Calculated properties

According to DFT (r2SCAN), a (101̄0)-oriented surface of PdAuSb₂ (#164) (t_film = 14.7 Å) has a computed electronic band gap of 0.00 eV.
At the HSE06+D3(BJ) level, a Ta_Hf center (site 4 of 4) in Hf₄ZrS₂Se₈ (#156) (substitution level 1/12) (remark: doubtful) shows a computed widest band gap in the vicinity of the Fermi level of 0.358 eV, a net spin magnetization integrated over the cell of 0.500 μB and a highest spin moment of any atom of 0.229 μB.
At the DFT (PBEsol) level, a Pd_Ir center in LiSr₃IrO₆ (#167) (substitution level 1/4) shows a substitutional energy of 0.93 eV.
At the DFT (LDA) level, a (110)-oriented surface of V₂MoFe (#225) (t_film = 4.1 Å) shows a D(E) averaged from about 0.2 eV below to about 0.2 eV above EF of 1.358 states/eV per atom.
At the hybrid DFT (HSE06) level, a (110)-oriented surface of Y₄CoAg (#15) (t_film = 13.5 Å) (remark: doubtful: it includes the strain energy of another functional's geometry) shows a surface energy σ of 0.80 J m-2.
According to hybrid DFT (HSE06), Ba substituting for K in Cs2KRhCl6 (Fm-3m) (1 in 4) has a computed widest band gap in the vicinity of the Fermi level of 2.433 eV, a net spin magnetization integrated over the cell of 1 μB and a highest spin moment of any atom of 0.276 μB.
At the WC level, Y₃Cu₂Au (#123) shows a D(E) averaged from about 0.4 eV below to about 0.4 eV above EF of 0.695 states/eV per atom.
At the DFT (PBEsol) level, a (100)-oriented surface of ZrCo₂As₂ (#129) (t_film = 7.9 Å) shows a surface energy σ of 1.32 J m-2.